Calculated properties

[GGA-PBEsol] CuSn2GaO4 (#12) (remark: without LO-TO splitting): highest zone-center phonon = 640 cm-1
[GGA-PBEsol] MgZrSb, (100)-oriented film, film thickness ~11 Å, plane indexed on the ordered lattice: work function = 3.95 eV
[SevenNet-0 (machine-learned potential)] CaSn2 (R-3m): elastic constant C44 = 11.53 GPa, Poisson's ratio (Hill average) = 0.351, longitudinal speed of sound in a polycrystal = 2.931 km/s, transverse speed of sound in a polycrystal = 1.405 km/s, elastic Debye temperature = 149.0 K
[GGA-PBEsol] Au3Ag2Zn2 (#12), (001) face, 6.3 Å thick: calculated band gap = 0.00 eV